Computed values

[r2SCAN] MgWTe3O12 in P2: zz component of the Mg electric-field-gradient tensor in its principal axis system = -1.35 ×10²¹ V/m², ηQ(Mg) = 0.82, magnitude of CQ(Mg) = 6.51 MHz, highest Mg NQR frequency = 1.78 MHz, zz component of the W electric-field-gradient tensor in its principal axis system = -18.2 ×10²¹ V/m², ηQ(W) = 0.01
[HSE06] CaUP2 in R-3m: calculated band gap = 0.23 eV
[r²SCAN+rVV10 shifted to the HSE06 gap] Ba(PF6)2 in P1: optical absorption edge at 1 μm⁻¹ (direct transitions only) = 10.73 eV, calculated absorption onset energy minus bandgap = 0.69 eV, optical absorption edge at 10 μm⁻¹ (direct transitions only) = 11.13 eV, α at 589 nm (direct transitions only) = 0.00 per μm, ideal solar cell efficiency for a 0.5 μm thick absorber with direct absorption only = 0.0 %
[r2SCAN] Zr4Ru3Pd in Pmmm: average Bader volume per Zr atom = 13.4 Å3, average Bader volume per Ru atom = 22.0 Å3, average Bader volume per Pd atom = 21.2 Å3